DFT results

Q: What does rev-vdW-DF2//r2SCAN+rVV10 give for the reaction MoO2Cl2 → MoO2Cl* + Cl* at a full inhibitor layer of trimethoxy(propyl)silane (bound by Si(nPr)(OMe)3 → SiC6H15O3* + ½ H2; 1.9 per nm²), less one molecule per cell, on pristine Ru(0001) (supercell area of 1.57 nm²) (remark: not checked against measurements)?
A: The reaction energy before product desorption, relative to the separated reactants is -3.54 eV.

Q: What does r2SCAN+rVV10//rev-vdW-DF2 give for MoO(OH)Cl2* → MoO2Cl2* + H* on Mo(111) (remark: this method puts whole depositions too far uphill)?
A: The ΔE_rxn (species adsorbed separately) is -0.54 eV.

Q: What does HSE06-D3(BJ)//r2SCAN+rVV10 give for the reaction O-H* + Ru(EtCp)2 → O-Ru(EtCp)* + EtCpH (Ru(EtCp)2 = bis(ethylcyclopentadienyl)ruthenium) at a full inhibitor layer of pivalic acid (bound by tBuCOOH + OH* → C5H9O2* + H2O; 2.8 per nm²), less one molecule per cell, on OH-terminated amorphous SiO2 (4.1 OH nm⁻²) (supercell area of 1.45 nm²) (remark: not checked against measurements; one patch of a glass that a learned potential made; the slab has a lower form)?
A: The reaction energy before product desorption, relative to the separated reactants is 0.72 eV.

Q: What does r2SCAN+rVV10//rev-vdW-DF2 give for the reaction CHCC* → CH* + C2* on W(110) (remark: not checked against measurements)?
A: The ΔE_rxn (species adsorbed separately) is -1.45 eV.